DFT results

ZrSnS2Se2 in C2/m | LDA | density of states within about 0.2 eV of the Fermi energy 0.208 states/eV per atom
monoclinic In4AlN2As3 in Cm, No. 8 | r2SCAN | density of states within about 0.2 eV of the Fermi energy 0.093 states/eV per atom
trigonal CuZrN2 in P3m1, No. 156 | rSCAN | density of states within about 0.2 eV of the Fermi energy 0.916 states/eV per atom | mean Fermi speed 2.461 10⁵ m/s
orthorhombic Ti2CuAl in Pmmm, No. 47, +3% (001) biaxial strain | LDA | density of states within about 0.2 eV of the Fermi energy 0.864 states/eV per atom
alpha-Ta2C in P-3m1, No. 164, +1.12% shear deformation between [1-100] and [0001] | MS2 (remark: doubtful: the k-mesh, or the interpolation on it, may be too coarse) | density of states within about 0.2 eV of the Fermi energy 0.241 states/eV per atom
tetragonal Mo4Ru5Al in P4/mmm, No. 123 | BEEF-vdW | density of states within about 0.2 eV of the Fermi energy 1.021 states/eV per atom
tetragonal ScAg5As in P4/mmm, No. 123, +1% (001) biaxial strain | SCAN+rVV10 | density of states within about 0.2 eV of the Fermi energy 0.478 states/eV per atom
hexagonal Lu3Zn4Si2 in P-62m, No. 189 | PBEsol | density of states within about 0.2 eV of the Fermi energy 0.343 states/eV per atom | VRH shear modulus G 71.04 GPa | Young's modulus (Voigt–Reuss–Hill average) 171.7 GPa | c11 173.8 GPa | c12 50.24 GPa | c13 64.72 GPa